Simulation summary

r2SCAN-L run on Cs2Lu2Bi2S (I4/mmm) finished: density of states within about 0.4 eV of the Fermi energy = 0.263 states/eV per atom